Computed values

Q: What does ωB97M-V//ωB97X-D3(BJ) give for gaseous CuCl(NMe3) (name: chloro(trimethylamine)copper) (remark: the ion is at best metastable)?
A: The Cu 4s share of the extra electron's orbital in the fragmented anion is 73 %, the Cl 3p share of the extra electron's orbital in the fragmented anion is 9 %, the share of the extra electron's orbital in the fragmented anion that lies outside the free atoms' occupied shells is 13 % and the root-mean-square radius of the extra electron's orbital in the fragmented anion is 2.2 Å.